DFT results

| crystal | space group | functional | result |
|---|---|---|---|
| O3 Pb1 W1 | #1 | r²SCAN+U | bulk elastic modulus 128 GPa |
| O3 V1 Zr1 | #148 | r²SCAN+U | enthalpy of formation -3.09 eV/atom |
| Au2 O3 S1 Se3 | #51 | r²SCAN+rVV10 | enthalpy of formation -0.42 eV/atom |
| Pt2Al3Si | Cmc21 | r2SCAN | net magnetization 0.00 μB per atom |
| WIrAl3Si | Amm2 | r2SCAN | bulk elastic modulus 196 GPa |
| SrCo2Rh3 | P6/mmm | r2SCAN | theoretical VBM–CBM gap 0.00 eV |
| Al1 C2 Mn2 Nb1(10-10) surface | #194 | PBEsol | E_vac − EF 4.24 eV |
| B4 Fe2 W1 | #71 | r2SCAN | net magnetization 0.00 μB per atom |